Simulation summary

Crystal & System & Functional & Remark & Ionisation energy minus that of the adsorbate-free film (taken from the bulk valence band edge, mean of both sides) [eV] \\
\hline
vacuum-separated HfO₂ (110) slab containing 2 cation planes and constructed from the tetragonal structure (space group P42/nmc) & reference cell for hkl: 3.6 × 3.6 × 5.2 Å, adsorbate loading per face: 2 H₂O per 26 Å² & one-shot HSE06 on r2SCAN+rVV10 orbitals and geometries & not checked against measurements; the bare film was held to its symmetry; sensitive to the arrangement of H & -1.89 \\
vacuum-separated ZrO₂ (111) slab containing 5 cation planes and constructed from the non-centrosymmetric orthorhombic structure (space group Pca2_1) & polar axis ∥ c, biaxial strain ε = +1.5%, 1 × (OH⁻ on the +P face, H⁺ on the −P face) added per 47 Å² surface cell & one-shot HSE06 on r2SCAN+rVV10 orbitals and geometries & not checked against measurements; sensitive to the arrangement of H & -0.62 \\
isolated slab with 4 metal-atom layers built from bulk P21/c Hf₀.₅Zr₀.₅O₂ in the (001) orientation & layered Hf/Zr ordering, 2 adsorbed H₂O per face, 27 Å² surface cell & one-shot HSE06 on r2SCAN+rVV10 orbitals and geometries & not checked against measurements; sensitive to the arrangement of H & -1.38 \\